Calculated properties

1. a-InGaZnO<sub>4</sub> model prepared by cooling at 3 K/ps, O atom (bonded to 2 In, 1 Ga and 1 Zn; 3.96 Å from the defect) at interstitial H (charge +1; as a hydroxyl; nearest metals Ga at 2.5 Å, Ga at 2.6 Å, In at 2.6 Å, In at 2.7 Å and In at 2.7 Å): LAK on r2SCAN geometries (remark: such values missed their lab check; a learned potential made the glass; the sign means little, as η is near 1) ¹⁷O quadrupolar coupling constant C_Q -3.10 MHz